| Compound | Symmetry | Functional | Remark | Energy relative to the composition-weighted average of Cs<sub>2</sub>PbO<sub>3</sub> and K<sub>2</sub>PbO<sub>3</sub> in their Cmcm forms [meV per atom] |
|---|---|---|---|---|
| Cs1 K3 O6 Pb2 | Pm, monoclinic | PBE+D3 | doubtful: it includes the strain energy of another functional's geometry | -0.937 |